Simulation summary

We ran GGA-PBEsol on cubic Rh (rhodium) (#225) (stretched along [100] with all other stress components relaxed to a constant 8 GPa hydrostatic pressure, stress and strain in excess of their hydrostatic values) (remark: not checked against measurements; in r2SCAN an instability sets in before the peak) and found that its ideal tensile strength (ITS, first local maximum in true stress) is 46.7 GPa and its engineering strain at the peak of the tensile stress–strain curve is 32.5 %.
When Cu (Fm-3m) (under a constant hydrostatic tension of 2 GPa, in tension along [111], other stresses relaxed, stress and strain counted from the hydrostatic state) is calculated with RPBE (remark: not checked against measurements; in r2SCAN an instability sets in before the peak), the ideal tensile strength (ITS, first local maximum in true stress) is 16.8 GPa and the engineering strain at the peak of the tensile stress–strain curve is 22.5 %.
When a periodically ordered alloy containing 1 Ge_Al per 8 Al lattice sites in AlN (aluminum nitride) (#186) (wurtzite, charge-neutral Al7GeN8 supercell, space group P3m1, uniaxial tension along [0001], other stress components relaxed) is calculated with HSE06 on r2SCAN geometries (remark: not checked against measurements; earlier instabilities weren't tested), the estimated ideal tensile strength σ_ideal at the r2SCAN peak-stress strain is 30.5 GPa.
We ran GGA-PBEsol on cubic Ta (tantalum) (#229) (stretched along [110], otherwise unconstrained) (remark: the same calculation in r2SCAN missed its lab check; in r2SCAN an instability sets in before the peak) and found that its ideal tensile strength (ITS, first local maximum in true stress) is 36.0 GPa.